With WC, we obtain for a 2D slab of Fe8S4TeSe3 (remark: doubtful: the cell and its end members may not have kept one structure) an E_mix (reference: Fe2SSe and Fe2STe sheets of the same type) of -0.464 meV/atom.